Computed values

formula & space group & system & method & remark & C$_{Q}$(⁹¹Zr) [MHz] & N↑ − N↓ in the atom's Voronoi cell [electrons] \\
\hline
monoclinic ZrO2 & P21/c & Ca on Zr's site next to Cl on O's site, charge 0, spin 1/2, on the O site with 3 Zr at a mean 2.09 Å, about C1 symmetry, nucleus: Zr with 7 O at 2.05 to 2.25 Å, 4.5 Å from the atom with the most spin & DD-PBE0 on HSE06 geometries & this charge is never the stable one & -24.0 & 0.003 \\